First-principles data

monoclinic GeSiN₂O (010) surface [Cc, monoclinic], 8.5 Å film by HSE06 -> calculated Eg (direct) 3.908 eV
antifluorite Mg₂Si (311) surface, 22.9 Å film by HSE12s -> valence band maximum below the vacuum level 3.91 eV
ZnAgAu₂, (110) surface slab, about 10 Å thick, with In for the outermost Ag by HSE06 (remark: doubtful) -> electronic DOS in a window of about ±0.2 eV centered on the Fermi energy 0.262 states/eV per atom
Sc2Se3 [P21/m], (010) surface, 5.7 Å film by PET-OMat-S (machine-learned potential) -> surface energy per unit area 0.68 J/m²
tetragonal ZnPd₄Ti₄ (001) surface [I4/mmm, tetragonal], 5.7 Å film by PBEsol -> electron work function 4.11 eV
tetragonal CoRhNb₂ (110) surface [P4/mmm, tetragonal], 4.0 Å film by r2SCAN+rVV10 -> surface energy per unit area 2.76 J/m²
tetragonal YLaBa₈O₁₀ [P4, tetragonal] by WC (remark: doubtful: it includes the strain energy of another functional's geometry) -> formation energy referenced to the I4 phases of Ba₄LaO₅ and Ba₄YO₅ -0.634 meV/atom
rhombohedral Ga₃In₂AsSb₄ (112̄0) surface [R3m, rhombohedral], 4.4 Å film by r2SCAN -> valence band maximum below the vacuum level 5.10 eV
monoclinic Mo₃Nb₂S₇Se₃ [Cm, monoclinic], two-dimensional structure, 1 layer by r2SCAN+D3(BJ) (remark: doubtful) -> valence band maximum below the vacuum level 6.09 eV
orthorhombic VAgCs₂S₄ (010) surface [Fddd, orthorhombic], 7.0 Å film by HISS -> calculated Eg (direct) 2.923 eV
rhombohedral Cd₃Mg₂Se₃Te₂ [R3m, rhombohedral] by PBEsol -> lowest q = 0 optical phonon frequency ν_opt (minus sign if imaginary) 22.01 cm^-1
Nb₈TaTi₂, (001) surface slab, about 12 Å thick (on the ordered crystal's own axes) by BEEF-vdW -> electronic DOS in a window of about ±0.2 eV centered on the Fermi energy 1.489 states/eV per atom